Calculated properties

AgCu2F6 (silver copper fluoride) (space group P21/c) by r2SCAN -> elastic constant (C44) 24.4 GPa, elastic constant (C55) 22.1 GPa, elastic constant (C66) 62.7 GPa, elastic constant (C15) -12.9 GPa, elastic constant (C25) -0.5 GPa, elastic constant (C35) -6.3 GPa
tavorite-type vanadium fluorophosphate by r2SCAN+U -> elastic constant (C44) 33.7 GPa, elastic constant (C55) 113 GPa, elastic constant (C66) 76.2 GPa, elastic constant (C15) -82.6 GPa, elastic constant (C25) -4.0 GPa, elastic constant (C35) -3.7 GPa